Within r2SCAN, a neutral Al vacancy (V_Al) (14-fold site) in Co2PtNi2Al3 intermetallic (space group Cmmm) (32-atom cell) is found to have a density of states N(E) averaged over approximately EF ± 0.4 eV of 0.872 states/eV per atom. Within PBEsol, a substitutional P impurity at the S site (P_S) (next to 1 Mn and 2 Ni) in a sheet of manganese nickel sulfide MnNiS4 (1 in 24) (remark: doubtful: the moment doesn't fit the electron count, so bands are partly filled on this k-mesh) is found to have a density of states N(E) averaged over approximately EF ± 0.4 eV of 0.405 states/eV per atom, a spin polarization around the Fermi energy of -13.56 %, a total spin magnetic moment of the cell of 16.12 μ_B and a maximum site-projected spin moment of 2.560 μ_B.